the gas-phase insertion Al(CH3)2Cl + SiH2 → Al(SiH2CH3)(CH3)Cl; PW6B95-D3(BJ)//ωB97X-D3(BJ); enthalpy of reaction at 298 K: -225.1 kJ/mol
cubic diamond (carbon), Va_C center, net magnetization 0 μB (q = 0), 1 μB (q = -1), metastable geometry for q = -1; r2SCAN (remark: the spin is unsure; may be a broken-symmetry spin state; such values missed their lab check); PL FWHM (0 K, electron capture, initial charge 0): 0.20 eV; photoluminescence linewidth at 0 K for recombination of a valence-band hole with the defect in charge state -1: 0.23 eV
H3PO4-facilitated splitting of the Si(OH)3-OB(OH)2 cluster (borosilicate glass model) at its Si-O linkage by a water molecule in aqueous medium, 3 additional explicit water molecules, 1 M etchant, associative mechanism; ωB97M-V/C-PCM//B3LYP-D4 (remark: this method missed its lab check); largest free energy barrier at 25 °C measured from the reactants or any preceding minimum: 72.6 kJ/mol; log10 of the reaction rate per bond in 1/s from the Eyring equation at 25 °C with 1 M etchant: 0.1
m-hafnium dioxide, P_O center, O site in a shell of 3 Hf, mean radius 2.08 Å, charge states +2 and +1 with net moments of 1 μB and 0 μB respectively, the +1 state being metastable; HISS (remark: it has rearranged away from the named sites; one charge is never the lowest (negative U); the host also self-traps holes; such values missed their lab check); vertical transition energy for radiative hole capture, initial charge state +1: 2.17 eV; Franck-Condon photoionization energy for hole release from charge +2: 4.26 eV
pristine monoclinic ZrO2(-111), Cl atom (bonded to 2 Zr of the surface) of reacted SiH2Cl2 (split into ClH2Si (on O and Zr) and Cl (on Zr)), areal coverage of 0.75 per square nanometer; HSE06 ΔSCF on r2SCAN+rVV10 geometries (remark: its lab check passed, but had no case like this; other products may be lower); Cl 2p3/2 core ionization energy (relative to the vacuum level of the surface with no adsorbate, calibrated using one experimental peak): 203.32 eV
Σ29 (423)[11-2] symmetric tilt grain boundary in bcc Mo; PBEsol + Landauer transport (remark: the same calculation in r2SCAN missed its lab check); specific resistance (resistance × area): 0.800 fΩ m²; mean electron reflectivity: 49.8 %; G/A (Landauer): 0.6226 ×10¹⁵ S/m²
CH4/c-TaN(100), clean surface, distorted, not dissociated, surface concentration 0.65E14 cm-2; r2SCAN+rVV10 (remark: this method missed its lab check; the thin slab distorts; the surface is metastable, as it has a lower form); adsorption energy, defined as E(adsorbate/surface) − E(surface) − E(free adsorbate): -0.25 eV
HfCp2Me2 adsorbed on bare TiN(100), not dissociated, surface concentration 0.86E14 cm-2; r2SCAN+rVV10 (remark: this method missed its lab check; the program warned about an electronic state); adsorption energy, defined as E(adsorbate/surface) − E(surface) − E(free adsorbate): -1.00 eV